Calculated properties

At the HISS level, the neutral P vacancy (site 1 of 6) in ordered Ta0.125Nb0.875As0.25P0.75 [Cm, No. 8] (periodic cell with 32 atoms) shows a density of states within about 0.4 eV of the Fermi energy of 0.231 states/eV per atom. According to HSE06 hybrid DFT, a neutral Sr antisite on the Ru site in double perovskite Sr2GdRuO6 (40-atom cell, chemical potentials of the pure elements) (remark: not the ground state; doubtful: it includes the strain energy of another functional's geometry) has a formation energy of 4.64 eV. At the HISS level, the (100) CaYAgS3 surface [P21/m, No. 11] (21.9 Å thin film) shows a calculated bandgap energy of 2.04 eV. At the r2SCAN meta-GGA level, the (010) surface of Cs2BaCd2Te4 [C2/m] (9.4 Å film) shows a surface energy γ of 0.37 J m-2.